{"formula": "a shorted capacitor of polar (Pca21) ZrO2 (001) between Mo(110) electrodes", "case": "8 cation planes thick, bcc Mo strained to fit the film, abrupt single-domain model, polarization counted from cubic fluorite, with 1/2 N added for each outermost cation at its top interface, polarized away from the top interface", "xc": "PBEsol with a finer k-mesh on r2SCAN+rVV10 geometries", "remark": "not checked against measurements; includes any change in the interface's reconstruction", "energy change from the stoichiometric interface (relative to N2 at 0 K, uncorrected) [eV per N added]": -2.03}